## low-density a-InGaZnO4 model with ρ = 4.75 g·cm⁻³, O atom (bonded to 2 In and 1 Ga; 3.50 Å from the defect) at an O vacancy holding one H (charge +1; as H on metal; the missing O was bonded to 2 In and 1 Ga; nearest metals Ga at 1.9 Å, In at 2.4 Å, In at 2.9 Å, Zn at 3.3 Å and Zn at 4.0 Å)
LAK on r²SCAN geometries results
remark: such values missed their lab check; a learned potential made the glass
quadrupole coupling C_Q of ¹⁷O: 4.47 MHz